DFT results

Ge5S2Se2Te (space group R3m)
functional: PET-OMat-S (machine-learned potential)
formation energy from the elements: -0.2 eV per atom

C12H16Cl2CuN4O2 (space group P-1)
functional: r²SCAN
remark: doubtful: it includes the strain energy of another functional's geometry
formation energy from the elements: -0.2 eV per atom

CsRbSrH4 (space group Cmcm)
functional: rVV10
remark: doubtful: it includes the strain energy of another functional's geometry
formation energy from the elements: -0.4 eV per atom

Co8Ge (space group I4/mmm)
functional: OFR2
remark: doubtful: it includes the strain energy of another functional's geometry
formation energy from the elements: 0.0 eV per atom

Ta3Ru4Ti (space group I4/mmm)
functional: r²SCAN
formation energy from the elements: -0.5 eV per atom

BiCrCl6 (space group C2)
functional: DFT-LDA
remark: doubtful: it includes the strain energy of another functional's geometry
formation energy from the elements: -1.4 eV per atom

Ba2PtCu (space group Amm2)
functional: GGA-PBEsol
formation energy from the elements: -0.4 eV per atom

NbHfPt2S8 (space group C2/m)
functional: MS1
remark: doubtful: it includes the strain energy of another functional's geometry
formation energy from the elements: -0.8 eV per atom

KAu2PSe4 (space group I222)
functional: SevenNet-l3i5 (machine-learned potential)
formation energy from the elements: -0.4 eV per atom

CdSbO2F (space group P21/m)
functional: DFT-LDA
remark: doubtful: it includes the strain energy of another functional's geometry
formation energy from the elements: -1.7 eV per atom

MgZrCoIn (space group F-43m)
functional: optB86b-vdW
formation energy from the elements: -0.2 eV per atom

Li2MgSnTe4 (space group I-4)
functional: AM05
remark: doubtful: it includes the strain energy of another functional's geometry
formation energy from the elements: -0.6 eV per atom

Al2Ga2P3As (space group P3m1)
functional: DFT-LDA
remark: doubtful: it includes the strain energy of another functional's geometry
formation energy from the elements: -0.5 eV per atom

ZrMoSi4C6 (space group Pmm2)
functional: MACE-MPA-0 (machine-learned potential)
formation energy from the elements: -0.1 eV per atom

SrMgCu4Sn2 (space group R-3m)
functional: r²SCAN
formation energy from the elements: -0.1 eV per atom

NbMoN2 (space group P-6m2)
functional: r²SCAN+D3(BJ)
formation energy from the elements: -0.9 eV per atom